We ran r2SCAN on a neutral Ge antisite on the Al site in Hf$_{4}$AlGe$_{7}$ (#5) (supercell of 48 atoms) and found that its density of states N(E) averaged over approximately E$_{F}$ ± 0.4 eV is 0.206 states/eV per atom.
We ran r2SCAN on In$_{3}$Al$_{2}$P$_{4}$Sb (11$\bar{2}$0) (#160) (4.1 Å slab) and found that its E$_{vac}$ − E$_{CBM}$ is 3.57 eV.